Calculated properties

Co₂PAs₂Cl (space group P2₁, no. 4), +1.2% shear deformation between [001] and [010] / PBEsol (remark: doubtful: the average over energy may be far from the value at the Fermi level itself, and can even change the other way) / density of states within about 0.4 eV of the Fermi energy 0.355 states/eV per atom
InAl₂N₃ (space group Cc, no. 9) / PBEsol / conduction-band effective mass 0.23 m₀
MoSTe (space group R3m), +2.4% biaxial strain in the (0001) plane / LDA+SOC / calculated minimum direct band gap 1.138 eV
alpha′-Ag₃In, under 20 GPa / LDA / average vF 13.32 10⁵ m/s
Mo2Si5C7 (space group R3m) / PBE / density of states within about 0.4 eV of the Fermi energy 0.269 states/eV per atom
Co3Sn2S2 (space group R-3m), -1% biaxial strain in the (11-20) plane / PET-OMat-S (machine-learned potential) / strain energy 1.964 meV per atom / average in-plane normal stress (+ tensile, − compressive) -2.016 GPa
rock-salt InN (space group Fm-3m) / PBE / polycrystalline shear modulus in the Voigt-Reuss-Hill approximation 95.06 GPa / VRH Young's modulus 238.3 GPa / elastic modulus C11 251.7 GPa / elastic modulus C12 115.8 GPa / elastic modulus C44 119.0 GPa / VRH Poisson's ratio 0.254
AgNaCl2 (space group R-3m) / PBEsol / average volume per atom 21.1 A^3/atom
Pt₂NiCd (space group C2/m, no. 12) / LDA / average volume per atom 14.5 A^3/atom
Li₃Ga (space group Fm3̄m, no. 225) / PBEsol / incompressibility 29 GPa
GeGa2Te4 (space group I-4m2) / PBEsol / enthalpy of formation -0.09 eV/atom
Tb2Fe17C2 (space group C2/m) / PBE / enthalpy of formation -0.06 eV/atom